Calculated properties

Crystal & Space group & System & Theory & Result \\
\hline
orthorhombic GaRhS & Pmn2_1, #31 & -2% axial strain in the [010] direction & optB86b-vdW & computed minimum direct band gap 0.672 eV \\
hexagonal Zn2BeSTe2 & P6_3mc, #186 & - & DFT-PBEsol & computed bandgap energy 0.51 eV \\